First-principles data

Cu2BeGeS4 in I-42m, electrons by HSE06+SOC => (PF/τ)_max (300 K, abs(S) ≥ 100 μV/K) 7.4 ×10¹⁰ W/(m K² s)
weberite-type Dy3TaO7 in No. 20 by r2SCAN => specific heat at constant volume at 298 K 0.278 J g⁻¹ K⁻¹
crednerite CuMnO2, at T = 300 K by r²SCAN+U => Λ_median of heat-carrying phonons 80 nm, median phonon group velocity (heat-carrying modes) 3.8 km s⁻¹, κ-weighted median phonon relaxation time 22 ps
LiLa2FeO6 in R-3 by r²SCAN+U (remark: without LO-TO splitting) => maximum zone-center phonon frequency (no LO-TO splitting) 676 cm-1
nickelous sulfate (NiSO4) in No. 31 by r²SCAN+U => max. phonon frequency 1313 cm-1, frequency of the highest longitudinal optical (LO) mode at the Γ point 1308 cm-1, mean phonon frequency 503 cm-1, Debye temperature from the mean lattice vibrational frequency 965 K, widest phononic band gap 265 cm-1, zero-point energy correction 93.6 meV/atom
AlB2-type scandium diboride in No. 191, at T = 300 K by r2SCAN => Λ_median of heat-carrying phonons 210 nm, median phonon group velocity (heat-carrying modes) 6.5 km s⁻¹, κ-weighted median phonon relaxation time 30 ps
RuSi2 in Cmce, at 600 K by r2SCAN => a-axis lattice thermal conductivity of a single 100 nm grain 7.8 W m-1 K-1, intragranular κ_lat along the b axis (grain size 100 nm) 6.7 W m-1 K-1, intragrain lattice thermal conductivity along c for a grain size of 100 nm 6.4 W m-1 K-1
YIrO4 in No. 14 by r2SCAN (remark: has imaginary modes; may be too low, without LO-TO splitting) => max. phonon frequency 723 cm-1
strontium thioaluminate (SrAl2S4) in No. 70, at T = 600 K by r2SCAN => size of cubic forces relative to harmonic forces in per cent for classical thermal motion 23, 4ph percentage of the scattering rate of heat-carrying modes 10, percentage of lattice thermal conductivity from wave-like tunnelling 27
SrAgP in P63/mmc, electrons by HSE06+SOC => Seebeck coefficient (1e+18 cm⁻³ doping, 900 K) -432 μV K⁻¹, Seebeck coefficient (1e+19 cm⁻³ doping, 900 K) -576 μV K⁻¹, Seebeck coefficient (1e+20 cm⁻³ doping, 900 K) -385 μV K⁻¹, Seebeck coefficient (1e+21 cm⁻³ doping, 900 K) -199 μV K⁻¹
CaCo3V4O12 in No. 1 by r²SCAN+U => Ca phonon band center 182 cm-1, Co phonon band center 183 cm-1, V phonon band center 304 cm-1, O phonon band center 428 cm-1
BaGa4O7 in P63/m, holes by r²SCAN+SOC => maximum power factor divided by relaxation time at 300 K 24 ×10¹⁰ W/(m K² s), maximum power factor divided by relaxation time at 600 K 32 ×10¹⁰ W/(m K² s), maximum power factor divided by relaxation time at 900 K 33 ×10¹⁰ W/(m K² s)
NaMg4(AsO4)3 in I-42d by r2SCAN => largest longitudinal component of the piezoelectric stress tensor in any direction 0.18 C/m2, largest longitudinal piezoelectric modulus d 1.2 pC/N, largest piezoelectric shear constant d 2.3 pC/N, absolute hydrostatic piezoelectric constant d_h 0.0 pC/N, effective g_33 along the optimum direction 18.4 mV m/N, maximum thickness-mode electromechanical coupling coefficient k_t² 0.2 %
Pb2(BO3)F in No. 176 by r2SCAN => averaged LO-phonon energy E_LO 40 meV
ilmenite-type MgMnO3, at T = 300 K by r²SCAN+U => size of cubic forces relative to harmonic forces in per cent for classical thermal motion 13, 4ph percentage of the scattering rate of heat-carrying modes 4, percentage of lattice thermal conductivity from wave-like tunnelling 1
Sr3CuFe2O8 in Pmm2 by r²SCAN+U => mean atomic volume 12.2 A^3/atom
HgCd4Te5 in No. 160, electrons in the conduction band by HSE06+SOC => Seebeck coefficient (1e+18 cm⁻³ doping, 900 K) -318 μV K⁻¹, Seebeck coefficient (1e+19 cm⁻³ doping, 900 K) -150 μV K⁻¹
NaLaMgWO6 in No. 12, p-type transport by r²SCAN+SOC => Seebeck coefficient (1e+18 cm⁻³ doping, 300 K) 732 μV K⁻¹, Seebeck coefficient (1e+19 cm⁻³ doping, 300 K) 534 μV K⁻¹, Seebeck coefficient (1e+20 cm⁻³ doping, 300 K) 337 μV K⁻¹, Seebeck coefficient (1e+21 cm⁻³ doping, 300 K) 151 μV K⁻¹
silver tetrathioarsenate (Ag3AsS4) in No. 31 by r2SCAN => electron polaron coupling constant α 0.364, polaron binding energy E_pol (electron) 8.8 meV, m*_pol (electron) 0.19 m0, valence-band Fröhlich constant 0.844, hole polaron binding energy 20 meV, m* (hole polaron) 0.99 m0
BaY2O4 in Pnma, at 300 K by r2SCAN => lattice thermal conductivity κ_L in the a direction 4.0 W m-1 K-1, lattice thermal conductivity along the b axis 8.6 W m-1 K-1, lattice thermal conductivity along [001] 3.3 W m-1 K-1 [measured: thermal conductivity = 3.1 W/(m K) (orthorhombic, 298 K)]
Ca6Ni5O15 in No. 4 by r²SCAN+U => root-mean-square displacement of Ca along one axis at 298 K 0.085 Å, root-mean-square displacement of Ni along one axis at 298 K 0.063 Å, root-mean-square displacement of O along one axis at 298 K 0.085 Å
MgAl2VO6 in No. 1, at T = 300 K by r²SCAN+U => Λ_median of heat-carrying phonons 47 nm, median phonon group velocity (heat-carrying modes) 5.2 km s⁻¹, κ-weighted median phonon relaxation time 7.2 ps
Tb5O4(SeO3)2Cl3 in No. 12 by r2SCAN => mean on-site force constant Φ_ii of Tb 220 N/m, mean on-site force constant Φ_ii of Se 532 N/m, mean on-site force constant Φ_ii of Cl 54 N/m, mean on-site force constant Φ_ii of O 214 N/m
Fe2Co in Cmmm by PBEsol => majority-spin plasma energy 4.8 eV, density of states at the Fermi energy in the majority spin channel 0.18 per eV per atom, λ (majority spin) 0.086, λ_tr (majority spin) 0.078, ħω_p (minority spin) 1.9 eV, minority-spin density of states at the Fermi level 0.21 per eV per atom